We ran DFT (r2SCAN) on the 197Au Mössbauer spectrum of AuGaSb (P-1) and found that its quadrupole splitting (QS) at the Au site is -1.57 mm/s, its principal EFG component Vzz at the Au site is -13.0 ×10²¹ V/m² and its (Vxx − Vyy)/Vzz at the Au site is 0.93. We ran DFT (r2SCAN) on 193Ir Mössbauer spectroscopy of tetragonal Ni₂IrGa (P4/mmm, No. 123) and found that its quadrupole splitting (QS) at the Ir site is -2.85 mm/s, its principal EFG component Vzz at the Ir site is -18.5 ×10²¹ V/m² and its (Vxx − Vyy)/Vzz at the Ir site is 0.00. We ran r2SCAN+rVV10 on 197Au Mössbauer spectroscopy of orthorhombic BaAu₂InSe₄ (I222, No. 23) and found that its quadrupole splitting (QS) at the Au site is -2.43 mm/s, its principal EFG component Vzz at the Au site is -22.9 ×10²¹ V/m² and its (Vxx − Vyy)/Vzz at the Au site is 0.10. When 197Au Mössbauer spectroscopy of hexagonal Sr₂Au₃Ga₆ (P-62m, No. 189) is calculated with DFT (r2SCAN), the quadrupole splitting (QS) at the Au site is -1.21 mm/s, the principal EFG component Vzz at the Au site is -10.9 ×10²¹ V/m² and the (Vxx − Vyy)/Vzz at the Au site is 0.50. We ran DFT (r2SCAN) on 193Ir Mössbauer spectroscopy of trigonal BiSnIrO₆ (P-31c, No. 163) and found that its quadrupole splitting (QS) at the Ir site is -0.14 mm/s, its principal EFG component Vzz at the Ir site is -0.88 ×10²¹ V/m² and its (Vxx − Vyy)/Vzz at the Ir site is 0.19. When 193Ir Mössbauer spectroscopy of rhombohedral iridium trioxide (R-3c, No. 167) is calculated with DFT (r2SCAN), the quadrupole splitting (QS) at the Ir site is 1.89 mm/s, the principal EFG component Vzz at the Ir site is 12.3 ×10²¹ V/m² and the (Vxx − Vyy)/Vzz at the Ir site is 0.00. When the 193Ir Mössbauer spectrum of Ca3Ir2As4 (C2/m) is calculated with DFT (r2SCAN), the quadrupole splitting (QS) at the Ir site is 1.18 mm/s, the principal EFG component Vzz at the Ir site is 7.12 ×10²¹ V/m² and the (Vxx − Vyy)/Vzz at the Ir site is 0.70. When 193Ir Mössbauer spectroscopy of tetragonal Ir₂HfAl (I4/mmm, No. 139) is calculated with DFT (r2SCAN), the quadrupole splitting (QS) at the Ir site is 1.61 mm/s, the principal EFG component Vzz at the Ir site is 10.4 ×10²¹ V/m² and the (Vxx − Vyy)/Vzz at the Ir site is 0.00. We ran DFT (r2SCAN) on 197Au Mössbauer spectroscopy of tetragonal Ti₂AuGa (P4/mmm, No. 123) and found that its quadrupole splitting (QS) at the Au site is -1.86 mm/s, its principal EFG component Vzz at the Au site is -17.6 ×10²¹ V/m² and its (Vxx − Vyy)/Vzz at the Au site is 0.00. When 197Au Mössbauer spectroscopy of rhombohedral HoAu₃Al₇ (R-3c, No. 167) is calculated with DFT (r2SCAN), the quadrupole splitting (QS) at the Au site is -0.71 mm/s, the principal EFG component Vzz at the Au site is -6.02 ×10²¹ V/m² and the (Vxx − Vyy)/Vzz at the Au site is 0.85. We ran DFT (r2SCAN) on 193Ir Mössbauer spectroscopy of orthorhombic VMoIrPt (Pmmm, No. 47) and found that its quadrupole splitting (QS) at the Ir site is -0.53 mm/s, its principal EFG component Vzz at the Ir site is -3.20 ×10²¹ V/m² and its (Vxx − Vyy)/Vzz at the Ir site is 0.64. We ran DFT (r2SCAN) on 197Au Mössbauer spectroscopy of tetragonal Ba₅AuIn₄ (P4/mmm, No. 123) and found that its quadrupole splitting (QS) at the Au site is -0.93 mm/s, its principal EFG component Vzz at the Au site is -8.77 ×10²¹ V/m² and its (Vxx − Vyy)/Vzz at the Au site is 0.00.